* CO on the fully Si–OH terminated 4H-SiC(0001) surface, coverage 1.02 per nm², intact: r2SCAN+rVV10 (remark: an idealized termination) shortest non-bonded adsorbate C to surface H distance 2.51 angstrom, largest C-O bond length change, adsorbed minus free molecule 0.000 angstrom
* acetylacetone (enol) adsorbed on Si(111), with one H on each top Si atom, coverage 0.87 per nm², intact: r2SCAN+rVV10 (remark: at best metastable, as a reacted form is lower in r2SCAN+rVV10) shortest non-bonded adsorbate C to surface H distance 2.74 angstrom
* CO on a Ge(100)-(2×1) slab whose dimers each hold one OH and one H, with all OH on the same side of the row, coverage 0.78 per nm², intact: r2SCAN+rVV10 (remark: at best metastable, as a reacted form is lower in r2SCAN+rVV10) shortest non-bonded adsorbate C to surface H distance 2.27 angstrom, largest C-O bond length change, adsorbed minus free molecule -0.002 angstrom
* 1,3-dimethylimidazol-2-ylidene adsorbed on amorphous Si3N4 with 4.3 NH2 and 4.3 NH per nm², coverage 0.86 per nm², intact: r2SCAN+rVV10 (remark: one small patch, and a learned potential made the glass; the surface is metastable, as it has a lower form) shortest non-bonded adsorbate C to surface H distance 2.02 angstrom